| Crystal | Symmetry | Case | Method | Remark | Result |
|---|---|---|---|---|---|
| Ni3PtO8 | P-3m1 | - | HSE12 | - | calculated electronic band gap 2.48 eV |
| Cs2MgBr2Cl2 | I4/mmm, tetragonal | - | DFT (PBEsol) | - | directionally averaged hole effective mass (harmonic mean) 1.760 mₑ; G_VRH 8.38 GPa; VRH Young's modulus 21.93 GPa; C11 37.57 GPa; C12 14.92 GPa; C13 8.99 GPa |
| In4GaAsSb4 | Imm2 | (010) surface, 9.0 Å film | HISS | - | valence band maximum below the vacuum level 5.09 eV |
| ordered Mg0.125Zn0.875S0.125Se0.875 | Cm, monoclinic | point defect Cu_Zn (site 5 of 5), 14.3% Cu-doped | rMS-RPBEl | doubtful | net μ_spin per cell 0.438 Bohr magnetons; largest on-site spin moment 0.155 Bohr magnetons |
| TiCrAs | P-62m, hexagonal | - | PBEsol+DMFT | - | largest local d moment surviving at long times in the paramagnet 0.329 Bohr magnetons; maximum instantaneous local moment of a d shell 1.984 Bohr magnetons |
| V6AlSn | Pm-3 | - | optB88-vdW | doubtful: the average over energy may be far from the value at the Fermi level itself, and can even change the other way | mean density of states in a window of roughly ±0.4 eV centred on EF 1.448 states/eV per atom |
| low-temperature triclinic IrTe2 | - | point defect As_Te (site 3 of 5), substituted fraction x = 1/30 | hybrid DFT (HSE06) | - | mean density of states in a window of roughly ±0.4 eV centred on EF 0.331 states/eV per atom |
| LaAs5 | P21/m, monoclinic | - | hybrid DFT (HSE06) | - | calculated energy of the lowest unoccupied state relative to the highest occupied state 0.188 eV |
| MnCoB2 | Pmc21, orthorhombic | point defect Mn_Co^0, 32-atom host supercell | DFT (r2SCAN) | - | mean density of states in a window of roughly ±0.4 eV centred on EF 0.444 states/eV per atom; degree of spin polarisation around EF -38.90 %; net μ_spin per cell 20.53 Bohr magnetons; largest on-site spin moment 2.349 Bohr magnetons |
| GdCoB2 | Cc, monoclinic | - | hybrid DFT (HSE06) | - | total magnetic moment per atom 1.75 μB/atom |
| Li2ScMnSe4 | P2/m, monoclinic | point defect Bi_Se (next to 3 Li, 2 Mn and 1 Sc), substituted fraction x = 1/16 | BEEF-vdW | doubtful: it includes the strain energy of another functional's geometry | energy of substitution 2.12 eV |
| Cs2PdS2 | Cmc21, orthorhombic | (110) surface plane, 10.6-Å-thick slab | DFT (PBEsol) | - | electron affinity (EA) 1.67 eV |
| Mg4Sc3Ag | P4/mmm, tetragonal | (110) surface plane, 12.3-Å-thick slab | HISS | - | workfunction 3.82 eV |
| SrWGaO5 | C2/c | - | PET-MAD-S 1.6 (machine-learned potential) | - | bulk elastic modulus 116 GPa |
| LaAu4AgGa2 | R-3m, rhombohedral | (11-20) surface plane, 8.9-Å-thick slab | DFT (PBEsol) | doubtful | mean density of states in a window of roughly ±0.2 eV centred on EF 0.442 states/eV per atom |
| TaAs | I41md | Pb substituting for Ta, 1 in 18 | MS0 | doubtful: it includes the strain energy of another functional's geometry | energy of substitution 4.68 eV |